DFT results

According to HSEsol, a neutral vacant strontium site in NaSrBO$_3$ (sodium strontium orthoborate) (space group P2$_1$/c, No. 14) (48-atom cell) has a computed widest gap in the density of states around E$_F$ of 4.998 eV, a computed HOMO-LUMO gap of 0.093 eV, a net magnetic moment of the simulation cell (spin only) of 2 Bohr magnetons and a maximum site-projected spin moment of 0.220 Bohr magnetons. At the TPSSh level, MgLa$_2$MnO$_6$ (space group R$\bar{3}$, No. 148) shows a computed widest gap in the density of states around E$_F$ of 3.517 eV, a computed HOMO-LUMO gap of 3.517 eV and a maximum site-projected spin moment of 2.767 Bohr magnetons. According to HSE06, neutral zinc on the cadmium site (site 1 of 3) in Cd$_3$Zn$_3$STe$_5$ (space group P1, No. 1) (24-atom cell) has a computed widest gap in the density of states around E$_F$ of 1.497 eV and a computed HOMO-LUMO gap of 1.497 eV. According to HSE06, selenium at the antimony position (site 2 of 5) in BeSb$_2$ (space group C2/c, No. 15) (1 in 32) (remark: doubtful: the cell isn't fully relaxed) has a computed widest gap in the density of states around E$_F$ of 0.240 eV and a computed HOMO-LUMO gap of 0.000 eV. According to HSE06, molybdenum at the zirconium position in orthorhombic strontium zirconate (space group Pnma, No. 62) (12.5% Mo) has a computed widest gap in the density of states around E$_F$ of 2.183 eV, a computed HOMO-LUMO gap of 1.709 eV and a net magnetic moment of the simulation cell (spin only) of 2 Bohr magnetons. At the r²SCAN level, potassium at the barium position (6-fold site) in Ba$_2$Ca$_2$PBiO (space group I4mm, No. 107) (1 in 10) shows a computed widest gap in the density of states around E$_F$ of 0.796 eV and a computed HOMO-LUMO gap of 0.000 eV. According to LDA, Cd3Zn2S2Te3 (space group Imm2) has a computed widest gap in the density of states around E$_F$ of 0.463 eV and a computed HOMO-LUMO gap of 0.463 eV. According to HSE06, cadmium at the gallium position (site 4 of 4) in Ga$_7$N$_2$P$_5$ (space group I$\bar{4}$m2, No. 119) (2.86% Cd) has a computed widest gap in the density of states around E$_F$ of 0.876 eV and a computed HOMO-LUMO gap of 0.000 eV.